PET-OMat-S (machine-learned potential) run on monoclinic ordered TiTa0.5Nb0.5Co2Al2 in Cm, monoclinic finished: Voigt–Reuss–Hill shear modulus = 69.62 GPa, Young's modulus (Voigt–Reuss–Hill average) = 181.3 GPa, highest zone-center phonon frequency of the computed cell = 410.1 cm⁻¹, ΔH_mix relative to TiTaCo2Al2 (Amm2) and TiNbCo2Al2 (Amm2) = -0.359 meV/atom, νH = 0.302, polycrystalline P-wave velocity = 5.921 km/s
vdW-DF3-opt1 run on delta-WN finished: electronic density of states near the Fermi level (within about 0.4 eV) = 0.523 states/eV per atom
hybrid DFT (HSE06) run on trigonal Ba3SrTa2O9 in P-3m1, trigonal, S_O center (6-fold site), site fraction 1/27 finished: calculated widest DOS gap near the Fermi level EF = 4.578 eV, calculated energy gap between occupied and unoccupied states = 4.578 eV
DFT (LDA) run on InGeTe2 in R-3m, (11-20) surface, 4.3 Å film (remark: doubtful) finished: vacuum work function = 4.57 eV
vdW-DF2 run on tetragonal ordered Mg0.75Zn0.25Au in P4/mmm, tetragonal, (1 1 0) slab, 4.6 Å thick film finished: electronic density of states near the Fermi level (within about 0.2 eV) = 0.329 states/eV per atom
DFT (r2SCAN) run on ZrCuGa in Pnma, (100) surface, 9.7 Å film finished: surface energy = 2.11 J/m²
DFT-PBEsol run on tetragonal HfPtPd2 in I4/mmm, tetragonal finished: E_form = -0.89 eV/atom
HISS run on tetragonal Co2HfSi2 in I4/mmm, tetragonal, Ge_Co center, site fraction 1/10 finished: electronic density of states near the Fermi level (within about 0.4 eV) = 0.289 states/eV per atom